DFT results

Crystal, Space group, System, Functional, Remark, Result
Li3PTe4, "Pmn2_1, No. 31", -, PET-OMat-S (machine-learned potential), -, average volume per atom 30.2 A^3/atom
Zr4P3S, "R-3m, No. 166", "neutral missing P atom (v_P) (site 2 of 2), 32-atom cell", HSEsol, -, DOS near E_F (about ±0.4 eV) 0.423 states/eV per atom
Nb5VCoRh, "Pmm2, No. 25", -, PBEsol, -, longitudinal acoustic velocity (polycrystalline average) 6.116 km s⁻¹; polycrystalline transverse sound velocity 3.187 km s⁻¹; elastic Debye temperature θ_D 424.1 K
Nb4GaC3, P63/mmc, -, PET-OMAD-S (machine-learned potential), -, incompressibility 201 GPa
MgMn2O4, Fddd, "Pt substituting for Mn, 1 in 8", PBEsol, doubtful, computed maximum bandgap in the neighbourhood of the Fermi energy 0.301 eV
Sr2Pb4Te3Se3, "C2/m, No. 12", -, PBEsol, -, hole effective mass (harmonic mean over directions) 0.198 m0; ΔH_mix relative to SrPb2Te3 (Immm) and SrPb2Se3 (Immm) 16.58 meV per atom
PdCuZnAl, "F-43m, No. 216", "(110)-oriented surface, 6.3 Å film", BEEF-vdW, doubtful: it includes the strain energy of another functional's geometry, surface energy σ 1.16 J/m^2
As3PSe6, "Cm, No. 8", -, rev-vdW-DF2, -, computed energy gap 0.47 eV
HfZrB4, P6/mmm, "Ti substituting for Zr, 1 in 4", HSEsol+SOC, -, DOS near E_F (about ±0.4 eV) 0.086 states/eV per atom
In5GaAs4Sb2, Pmm2, "Al substituting for In (site 1 of 5), 1 in 10", LDA, doubtful: it includes the strain energy of another functional's geometry, substitution energy E_sub -0.44 eV
W2RuPt, "I4/mmm, No. 139", "(100)-oriented surface, 3.9 Å film", r2SCAN, -, surface energy σ 3.16 J/m^2
Pb4Sn2S5Se, "Pm, No. 6", "P substitutional on S (P_S) (site 1 of 5), 1 in 20", MACE-MPA-0 (machine-learned potential), doubtful: it includes the strain energy of another functional's geometry, substitution energy E_sub 1.44 eV